At the r2SCAN level, the La3Cu2Zn(110) surface (P4/mmm) (10.3 Å thick) shows a calculated band gap of 0.0 eV.
According to r2SCAN, ScSeS (P21) has a lattice constant a of 3.866 Å, a lattice constant b of 5.026 Å, a lattice constant c of 6.617 Å, a density of 4.138 g/cm³, a mean distance to the nearest neighbour of 2.534 Å and a β of the conventional cell of 103.2 °.
According to PBEsol, the Cs2ZnSnTe4(100) surface (I-42m) (18.0 Å thick) has an ionization energy of 5.1 eV.
At the rev-vdW-DF2 level, ordered Sn1.5Ge2.5C (Imm2) shows a lowest optical phonon at the zone centre (negative if imaginary) of 36.68 cm⁻¹.
According to AM05, silver substituting for tin in Ruddlesden-Popper Ba2SnO4 (sublattice concentration 1/5) has a net spin moment of the cell of 1 μB and a largest spin moment on one atom of 0.277 μB.
According to r2SCAN, the (100) surface of Cd3S2Te (Imm2) (4.3 Å film) has a surface energy of 0.3 J/m².
At the r2SCAN level, a neutral O interstitial in Ga6N5As (Cm) (24-atom cell) shows a largest shift of a host atom of 0.588 Å.
At the PBEsol level, the LuIrAl(10-10) surface (P-62m) (12.0 Å thick) shows a work function of 3.3 eV.
According to HISS, a two-dimensional crystal of AgCoCl3 (Cmc21) (1L nanosheet) (remark: not the ground state) has an electron affinity of 3.7 eV.
At the PBEsol level, a neutral Ag vacancy (site 1 of 7) in AuAg14Bi (Amm2) (32-atom cell) shows a density of states within about 0.4 eV of the Fermi level of 0.305 states/eV per atom.
According to HSE06, Hf substituting for Ru in Ru2B3 (P63/mmc) (1 in 16) has a density of states within about 0.4 eV of the Fermi level of 0.160 states/eV per atom.
According to vdW-DF-cx, a neutral hydrogen interstitial defect in Hf6O (R-3) (supercell of 28 atoms) has a density of states within about 0.4 eV of the Fermi level of 0.623 states/eV per atom.
According to optB88-vdW, TiCoNi2Al4 (P4/mmm) has a density of states within about 0.4 eV of the Fermi level of 0.580 states/eV per atom.
At the HLE16 level, the CuBiS2(11-20) surface (R-3m) (4.2 Å thick) shows an ionization energy of 6.5 eV.
At the PBEsol level, the (100) surface of Cu2Zn3 (Fdd2) (8.7 Å film) shows a density of states within about 0.2 eV of the Fermi level of 0.310 states/eV per atom.
According to r2SCAN+D3(BJ), copper substituting for silver in AgP3O8 (C2/m) (sublattice concentration 1/4) (remark: doubtful: it relaxed to a cell whose proportions differ from the given one's by over 8%) has a calculated widest gap near the Fermi level of 2.150 eV and a calculated gap between filled and empty levels of 2.150 eV.